DFT results

r²SCAN+rVV10 predicts that a free-standing (110) film of 7 cation layers cut from polar orthorhombic (Pca21) HfO2 (polar axis c, bare) (remark: not checked against measurements; the k-mesh can miss a band edge) has an ionisation energy (face with the higher vacuum level) of 5.50 eV, an ionisation energy (face with the lower vacuum level) of 5.38 eV, an electron affinity (face with the higher vacuum level) of 1.78 eV, an electron affinity (face with the lower vacuum level) of 1.66 eV and a calculated band gap (counting any surface states) of 3.72 eV.
one-shot HSE06 on r²SCAN+rVV10 orbitals and geometries predicts that a free-standing (001) film of 3 cation layers cut from polar orthorhombic (Pca21) ZrO2 (polar axis c, 1×2 cell, with 1 × (O²⁻ added on the positive face and O²⁻ taken off on the negative face) per 53 Å² cell) (remark: not checked against measurements; it may have no barrier to the lower form; only metastable; the k-mesh can miss a band edge) has an ionisation energy (polarization's positive face) of 8.56 eV, an ionisation energy (polarization's negative face) of 7.86 eV, an electron affinity (polarization's positive face) of 4.00 eV, an electron affinity (polarization's negative face) of 3.31 eV and a calculated band gap (counting any surface states) of 4.56 eV.
HSE06 on r²SCAN+rVV10 geometries predicts that a freestanding (010)-oriented nonpolar Pbcn Hf0.5Zr0.5O2 thin film with a thickness of 6 cation layers (4.9 x 5.7 x 5.2 Å reference cell for hkl, interleaved Hf and Zr planes, top and bottom surfaces each with 2 H2O adsorbed per 26 Å² cell) (remark: this method missed its lab check; it may have no barrier to the lower form; sensitive to the arrangement of H; only metastable; the k-mesh can miss a band edge) has an ionisation energy (from the bulk band edge, face with the higher vacuum level) of 7.62 eV and an ionisation energy (from the bulk band edge, face with the lower vacuum level) of 7.04 eV.